First-principles data

Task: estimate the PET-OMat-S (machine-learned potential) result for VW3S4Se4 (Imm2) (remark: doubtful: it includes the strain energy of another functional's geometry).
Answer: formation energy -0.7 eV/atom

Q: What does DFT-r2SCAN give for Cs2Rb2Hg2PAs (Pm)?
A: The volume is 41 Å³/atom.

Task: estimate the DFT (LDA) result for C6H6Cl2N2O (P-1) (remark: doubtful).
Answer: electron effective mass 3.93 m_e

Task: estimate the PET-OMat-S (machine-learned potential) result for Fe2Pt5Ni2Si (P4/mmm) (remark: without LO-TO splitting).
Answer: highest zone-center phonon 325 cm-1

Task: estimate the DFT-HSE06 result for monoclinic AgMgPS2O2 (C2).
Answer: calculated smallest direct gap 4.441 eV and hole mass (harmonic mean over directions) 1.257 m_e

Task: estimate the DFT-PBEsol result for rhombohedral thallium antimony telluride (R3m).
Answer: density 7.345 g/cm³, mean distance to the nearest neighbour 3.122 Å, lattice constant a 4.347 Å, lattice constant c 24.10 Å and mean distance from the Tl site to its 6 nearest neighbours 3.376 Å
Measurements on TlSbTe2 (R-3m) find a density of 7.26 g/cm³.

Q: What does DFT-PBEsol give for CaAuGa3 (I4mm)?
A: The lowest optical phonon at the zone centre (negative if imaginary) is 66.80 cm⁻¹.

Q: What does DFT-PBEsol give for monoclinic intermetallic CoPd4Ni8 (C2/m)?
A: The magnetic moment is 0.6 μB/atom.

Task: estimate the DFT-r2SCAN result for tetragonal intermetallic TaNbWMo (P4222).
Answer: formation energy -0.1 eV/atom

Q: What does DFT (LDA) give for triclinic C4Cl4S3 (P-1) (external pressure of 1 GPa)?
A: The hole mass (harmonic mean over directions) is 2.777 m_e.

Task: estimate the DFT-PBEsol result for orthorhombic tantalum platinum silicide Ta2PtSi2 (Immm) (at the lattice parameters of Zr2PtSi2).
Answer: density of states within about 0.2 eV of the Fermi level 0.344 states/eV per atom, shear modulus (Hill average) 68.08 GPa, Young's modulus (Hill average) 175.8 GPa, Poisson's ratio (Hill average) 0.291, longitudinal speed of sound in a polycrystal 4.341 km/s and transverse speed of sound in a polycrystal 2.358 km/s

Task: estimate the revTPSS result for monoclinic AlB2N3 (C2/m) (external pressure of 1 GPa).
Answer: electron effective mass 0.63 m_e

Q: What does DFT-r2SCAN give for tetragonal scandium antimonide ScSb2 (P4/nmm) (at the lattice parameters of USb2)?
A: The density of states within about 0.4 eV of the Fermi level is 0.730 states/eV per atom.

Task: estimate the BEEF-vdW result for monoclinic intermetallic Ca5In (C2/m) (remark: doubtful).
Answer: density of states within about 0.2 eV of the Fermi level 0.974 states/eV per atom

Q: What does DFT-PBEsol give for hexagonal intermetallic Zr3Co2Cu3 (P-62m) (-0.75% [0001] uniaxial strain)?
A: The volume is 15 Å³/atom.

Q: What does mBEEF give for rhombohedral Sc4SeO2 (R-3m)?
A: The density of states within about 0.2 eV of the Fermi level is 0.464 states/eV per atom.

Task: estimate the DFT-PBEsol result for monoclinic intermetallic Y2Au6Al (C2/m) (remark: doubtful: it relaxed to a cell whose proportions differ from the given one's by over 8%).
Answer: density of states within about 0.2 eV of the Fermi level 0.390 states/eV per atom

Q: What does HISS give for La3Al15Zr5O37 (Cc) (remark: doubtful: the cells may differ in a second way, such as a distortion that only some of them made, so their differences needn't come from the stated change)?
A: The calculated smallest direct gap is 6.295 eV.

Task: estimate the DFT-PBEsol result for tetragonal barium aluminum silver oxide Ba2AlAgO4 (P4/mmm) (remark: without LO-TO splitting).
Answer: highest zone-center phonon 591 cm-1

Q: What does DFT-r2SCAN give for tetragonal Hf2Fe2Ir2InGa (P-4m2)?
A: The density is 14.16 g/cm³, the mean distance to the nearest neighbour is 2.686 Å, the lattice constant a is 4.413 Å, the lattice constant c is 12.50 Å and the mean distance from the In site to its 8 nearest neighbours is 2.734 Å.

Q: What does DFT-HSE06 give for V3RhGaTe8 (R3m)?
A: The calculated band gap is 0.0 eV.

Task: estimate the rSCAN result for cubic niobium trialuminide (Pm-3m).
Answer: density of states within about 0.2 eV of the Fermi level 0.508 states/eV per atom and mean Fermi velocity 5.606 10⁵ m/s

Task: estimate the DFT-HSE06 result for tetragonal Sc2Cu2GeSiSb2 (P-4m2).
Answer: elastic constant C33 97.17 GPa, elastic constant C44 52.49 GPa, Poisson's ratio (Hill average) 0.286, longitudinal speed of sound in a polycrystal 4.720 km/s, transverse speed of sound in a polycrystal 2.583 km/s and elastic Debye temperature 324.9 K

Q: What does HISS+SOC give for tetragonal lanthanum zirconium oxide La2ZrO2 (I4/mmm)?
A: The volume is 26 Å³/atom.

Task: estimate the GAM result for NaIn2Cl3 (Immm).
Answer: formation energy -1.2 eV/atom

Q: What does DFT-r2SCAN give for rhombohedral magnesium lead tin sulfide MgPb3SnS5 (R3m)?
A: The formation energy is -0.8 eV/atom.

Task: estimate the HSE06+D3 result for triclinic Na2H16SO12 (P-1) ((001) in-plane biaxial strain of +1.5%).
Answer: calculated smallest direct gap 7.086 eV

Task: estimate the DFT-r2SCAN result for Pd5Ni7 (Cmmm).
Answer: density of states within about 0.4 eV of the Fermi level 1.002 states/eV per atom, spin polarisation near the Fermi level -65.68 %, shear modulus (Hill average) 67.47 GPa, Young's modulus (Hill average) 179.8 GPa, largest spin moment on one atom 0.962 μB and Poisson's ratio (Hill average) 0.333

Task: estimate the DFT-r2SCAN result for hexagonal potassium lutetium sulfide (P63/mmc).
Answer: electron effective mass 0.54 m_e

Task: estimate the PET-OMat-S (machine-learned potential) result for TiVCr2N4 (Pmmm).
Answer: shear modulus (Hill average) 118.2 GPa, Young's modulus (Hill average) 305.4 GPa, Poisson's ratio (Hill average) 0.292, longitudinal speed of sound in a polycrystal 8.206 km/s, transverse speed of sound in a polycrystal 4.448 km/s and elastic Debye temperature 710.6 K

Q: What does LAK give for orthorhombic Hf7AlC2N2 (Pmm2) (+3% (001) biaxial strain, out-of-plane dimension fixed)?
A: The calculated band gap is 0.0 eV.

Q: What does DSH give for Rb4HfS4 (I-42m)?
A: The calculated band gap is 5.1 eV.